Calculated properties

Within optB86b-vdW, FrAuSe in Cmcm (remark: doubtful: it includes the strain energy of another functional's geometry) is found to have a ΔH_f of -0.70 eV/atom.
Y4IrAg3 in P4/mmm was studied in DFT (r2SCAN), where its ΔH_f equals -0.49 eV/atom.
Within r2SCAN+SOC, ScInS2 in P6_3/mmc (remark: doubtful: it includes the strain energy of another functional's geometry) is found to have a ΔH_f of -1.53 eV/atom.
Nb2CrRu3 in R-3m was studied in PET-OMat-S (machine-learned potential), where its ΔH_f equals -0.07 eV/atom.
Within rVV10, ordered In0.5Ga0.5Se in Pmm2 is found to have a ΔH_f of -0.50 eV/atom.
Within DFT (PBEsol), Sc4CS3 in I4/mmm is found to have a ΔH_f of -1.69 eV/atom.
PtZn3 in Pmmn was studied in MACE-MPA-0 (machine-learned potential), where its ΔH_f equals -0.40 eV/atom.
Within DFT (r2SCAN), Co5PtAl8 in P2/m is found to have a ΔH_f of -0.52 eV/atom.
Y2Ag2Te3S in Cm was studied in DFT (PBEsol), where its ΔH_f equals -1.02 eV/atom.
Within rVV10, ordered HfS1.5Te0.5 in Pm is found to have a ΔH_f of -1.45 eV/atom.
Within PET-OMAD-S (machine-learned potential), Au4Ga3Sn3 in P3m1 is found to have a ΔH_f of -0.22 eV/atom.
Within hybrid DFT (HSE06), Ti2MoC3 in Pnma (remark: doubtful: it includes the strain energy of another functional's geometry) is found to have a ΔH_f of -0.70 eV/atom.
AgBiSb2Te4 in I4/mmm was studied in DFT (PBEsol), where its ΔH_f equals -0.04 eV/atom.
TaMnNi6 in P4/mmm was studied in DFT (PBEsol), where its ΔH_f equals -0.24 eV/atom.
Within DFT (r2SCAN), Ga7N4P3 in R3m is found to have a ΔH_f of -0.33 eV/atom.
YInO3 in P6_3cm was studied in r2SCAN+rVV10, where its ΔH_f equals -2.92 eV/atom.